{"formula": "CuAlTeS", "sg": "I212121", "xc": "r2SCAN meta-GGA", "refractive indices for light polarised (along a)": 2.724, "refractive indices for light polarised (along b)": 2.713, "refractive indices for light polarised (along c)": 2.737}